First-principles data

the gas-phase ligand exchange MoO2Cl2 + Al(CH3)3 → MoO2(CH3)Cl + Al(CH3)2Cl; PBE0-D3(BJ)//ωB97X-D3(BJ) (remark: not checked against measurements); ΔH_rxn at 298 K: -51.8 kJ/mol
gas-phase ligand-exchange reaction CuI + Si₂H₆ → CuH + SiH₃SiH₂I; r2SCAN-D4//ωB97X-D3(BJ) (remark: not checked against measurements); ΔH_rxn at 298 K: 74.6 kJ/mol